## N on O's site near the interface of amorphous SiO2 on amorphous InGaZnO4, 1.3 Å into the amorphous InGaZnO4 from interface 1
r2SCAN results
remark: one site in one model; one charge is only metastable; the glass itself may hold the carrier; includes a wider rearrangement of the stack; a lower state of another sort isn't counted; an unsure charge correction; its depth differs with its charge; the same calculation in HSE06 missed its lab check
thermodynamic charge-state transition energy (+7/+5) measured from the valence band top of amorphous InGaZnO4: -0.38 eV

## the reaction Ni(iPr-dad)2* → Ni(iPr-dad)* + iPr-dad* on Al-terminated Ni2Al3(10-11), iPr-dad: 1,4-diisopropyl-1,4-diazabutadiene
RPBE//rev-vdW-DF2 results
remark: this method puts whole depositions too far uphill; the surface itself rearranges
ΔE_rxn (species adsorbed separately): -4.11 eV

## 4H-SiC (P63mc) with a substitutional S concentration of 3.0×10²¹/cm³ (6.25% of Si lattice sites), neutral dopant in a periodic supercell, quasi-cubic site with 4 C neighbors, undoped r2SCAN lattice parameters, Cs site symmetry, without SOC
HSE06 on r2SCAN geometries results
remark: not checked against measurements
shift of the valence band maximum on doping, referenced to the host atomic cores: 0.016 eV
Bloch character retained by the valence band edge: 84 %
S character of the VBM: 3.9 %
CBM shift upon doping, with host-core alignment: -0.034 eV
conduction-band-edge spectral weight after doping: 89 %
fraction of the conduction band edge state on sulfur: 9.1 %

## bare InP(110), surface In atom (bonded to 3 P, and to O of the adsorbate; 0.5 Å below the adsorbate-free surface's top heavy atom) beside intact adsorbed H2O, coverage 0.68 per nm²
r2SCAN ΔSCF on r2SCAN+rVV10 geometries results
remark: its lab check passed, but had no case like this; its calibration, in a metal, may not carry over
In 3d5/2 binding energy (referenced to the vacuum level of the adsorbate-free surface, calibrated to one measured line): 449.36 eV

## pristine Ir(111) slab, gain peak (mostly the antisymmetric C-H stretch of CH3 bonded to C; the lower in wavenumber of 2 such) in the infrared difference spectrum (after less before, reacting groups only, field normal to the surface, 20 cm-1 line width) of the step ZnEt2 → ZnEt* + Et*, simulation cell of 1.0 nm²
r2SCAN+rVV10 results
remark: not checked against measurements; noisy force constants; the product may have lower forms
height-matched single-line IR intensity gained per simulation cell: 16 km/mol

## pristine (110) facet of Cu, ordered monolayer of the thiol C4H10S (R-SH → RS* + ½ H2, R = butyl), packing density 5.58 molecules/nm², 1 per supercell
r2SCAN+rVV10 on rev-vdW-DF2 geometries results
remark: this kind of calculation missed its lab check; without the metal adatoms that real thiolates bind; such changes were mostly too negative; a thicker slab binds a little more weakly
ΔΦ: -0.63 eV

## VN (space group P-6m2), diffusion of interstitial Cl, at the energy minimum Cl displaces one N atom and sits on its lattice site
r2SCAN+rVV10 on rescaled r2SCAN geometries results
remark: not checked against measurements; the lowest interstitial has a host atom off its site, which may take a high barrier to reach; in the undisturbed crystal it would dissolve less, bind to vacancies much more strongly and perhaps move faster; the small cell strains the interstitial, raising its energy; the small cell strains the saddle, raising its energy; a lower path may have been missed
migration energy for three-dimensional diffusion excluding zero-point energy: 5.23 eV
energy barrier to diffusion in 3D with zero-point vibrational energy from r2SCAN: 5.21 eV

## second intermediate in the aqueous oxidation of the Ge-Si bond of GeH2F-SiH3 (a cluster model of SiGe) by HO2⁻, 3 further explicit waters, etchant at 1 mol/L, multistep oxidation; at this point: with the bond whole
B3LYP-D4/C-PCM results
internuclear distance of the scissile Ge–Si bond to the leaving group: 2.697 Å

## short-circuited NiAl(001)/Ga0.67Sc0.33N(0001)/NiAl(001) capacitor with a wurtzite film and Al-terminated electrodes, 8-cation-layer monodomain film, minority cations ordered in zigzag chains, sharp interfaces, CsCl-structure NiAl electrodes strained to the film lattice
RPBE on r2SCAN+rVV10 geometries results
remark: not checked against measurements
internal electric field along the film normal (positive along the polarization): 5.2 MV/cm

## (V_O + H) near the interface of β-Ga2O3(-201) with overlying amorphous Al2O3, depth 6.0 Å in β-Ga2O3 (from interface 1)
r2SCAN results
remark: one site in one model; not checked against measurements
binding energy (positive if bound) relative to interstitial H 4.3 Å into the β-Ga2O3 (Fermi level at the CBM of β-Ga2O3): 1.08 eV

## lone Cu adatom at a square-microfaceted A step on Zr(0001)
transition-state theory on RPBE with PBEsol's prefactor results
remark: the same calculation in r2SCAN+rVV10 missed its lab check on barriers; the program warned about an electronic state; the slab's magnetism may be an artefact
hopping rate per path for step descent at 25 °C: 2800 s⁻¹
hopping rate per path for step descent at 100 °C: 170000 s⁻¹
hopping rate per path for step descent at 250 °C: 1.9e+07 s⁻¹
hopping rate per path for step descent at 400 °C: 2.5e+08 s⁻¹

## single C atom inserted into amorphous Ta50C25N25, in one cell, at the highest saddle of the easiest endless path, with nearby atoms N 1.92, Ta 2.10, Ta 2.16, Ta 2.18, Ta 2.33 Å away, without zero-point energy
r2SCAN results
remark: not checked against measurements; exchange with the host's own atoms wasn't searched, and may be easier; for H in metallic glasses such barriers are mostly above the measured ones; a learned potential made the glass
permeation activation energy per atom relative to diamond: 3.17 eV